1. C-decorated Σ19 (116)/[1-10] STGB in BCC W, interstitially segregated, 1.62 solute atoms per square nanometre: PBEsol + Landauer transport (remark: the same calculation in r2SCAN missed its lab check on pure metals' clean boundaries; the functionals differ widely on the added resistance; may not be converged) specific resistance added to the clean boundary's -0.11 fΩ m², specific resistance 1.07 fΩ m², mean electron reflection probability 50.7 %, Landauer conductance per area 0.4734 ×10¹⁵ S/m²
2. Ru at the Σ19 (331)[1-10] symmetric tilt grain boundary in fcc Cu, on Cu sites, solute coverage 3.59 atoms/nm²: LAK + Landauer transport (remark: the same calculation in r2SCAN missed its lab check on pure metals' clean boundaries; may not be converged) specific resistance added to the clean boundary's 0.275 fΩ m², specific resistance 0.538 fΩ m², mean electron reflection probability 38.4 %, Landauer conductance per area 0.7126 ×10¹⁵ S/m²
3. W at the Σ7 (321)[-111] symmetric tilt grain boundary in fcc Rh, substituting for Rh, 1.23 solute atoms per nm²: r2SCAN + Landauer transport (remark: this method missed its lab check on pure metals' clean boundaries; the solute hardly binds there; the solute's site lies off the boundary plane; may not be converged) specific resistance added to the clean boundary's 0.049 fΩ m², specific resistance 0.553 fΩ m², mean electron reflection probability 56.1 %, Landauer conductance per area 1.015 ×10¹⁵ S/m²
4. Co-decorated Σ9 [1-10] (221) symmetrical tilt GB in CsCl-type NiAl (Co on Al sites), solute coverage 4.06 atoms/nm²: r2SCAN + Landauer transport (remark: this method missed its lab check on pure metals' clean boundaries; a lower structure may exist; the functionals differ widely on the added resistance; what a magnetic solute adds depends strongly on the functional; may not be converged) specific resistance added to the clean boundary's 0.18 fΩ m², specific resistance 1.29 fΩ m², mean electron reflection probability 57.8 %, Landauer conductance per area 0.4472 ×10¹⁵ S/m²
5. Ta-doped Σ9 (114)[1-10] symmetric tilt grain boundary in fcc Ir, on Ir sites, solute coverage 0.8 atoms/nm²: r2SCAN + Landauer transport (remark: this method missed its lab check on pure metals' clean boundaries; a lower structure may exist; may not be converged) specific resistance added to the clean boundary's 0.036 fΩ m², specific resistance 0.586 fΩ m², mean electron reflection probability 54.5 %, Landauer conductance per area 0.9298 ×10¹⁵ S/m²
6. Cl solute at the (10-13)[1-210] STGB in hcp Ru, on Ru sites, solute coverage 4.5 atoms/nm²: PBEsol + Landauer transport (remark: the same calculation in r2SCAN missed its lab check on pure metals' clean boundaries; may not be converged) specific resistance added to the clean boundary's 0.297 fΩ m², specific resistance 0.617 fΩ m², mean electron reflection probability 51.9 %, Landauer conductance per area 0.8411 ×10¹⁵ S/m²
7. Σ5 (310)[001] symmetric tilt grain boundary of Cu3Au-type Al3Sc with substitutional W on Al sites, solute coverage 0.95 atoms/nm²: r2SCAN + Landauer transport (remark: this method missed its lab check on pure metals' clean boundaries; may not be converged) specific resistance added to the clean boundary's 0.11 fΩ m², specific resistance 1.90 fΩ m², mean electron reflection probability 52.3 %, Landauer conductance per area 0.2759 ×10¹⁵ S/m²
8. interstitial hydrogen in the asymmetric Σ75 52.2° grain boundary (3 -4 0)/(2 -11 10) of body-centred cubic molybdenum, site no. 148 of 210 in order of increasing energy from a machine-learning potential, 0.67 solutes per nm²: LAK + Landauer transport (remark: the same calculation in r2SCAN missed its lab check on pure metals' clean boundaries) specific resistance added to the clean boundary's 0 fΩ m², specific resistance 0.999 fΩ m², mean electron reflection probability (incident from the (3 -4 0) grain) 53.5 %, mean electron reflection probability (incident from the (2 -11 10) grain) 52.8 %, Landauer conductance per area 0.5322 ×10¹⁵ S/m²